## amorphous SiO2 with 4.1 OH per 100 Å² of surface, reaction O-H* + SiH2(NEt2)2 → O-SiH2(NEt2)* + HNEt2 (SiH2(NEt2)2 = bis(diethylamino)silane), at a gas pressure of 10 Pa, in a 1.45 nm² simulation cell
transition-state theory on rev-vdW-DF2//r2SCAN+rVV10 results
remark: this method missed its lab check on sticking probabilities; one patch of a glass that a learned potential made; the reference surface relaxed to a lower form; the slab has a lower form
Arrhenius activation energy of the reaction from the adsorbed state (250 °C): 0.36 eV
log10 of the rate constant of the reaction from the adsorbed state in s⁻¹ (250 °C): 8.0
log10 of the reverse rate constant in s⁻¹ (250 °C): 5.9
log10 of the reaction probability per collision (250 °C): -1.7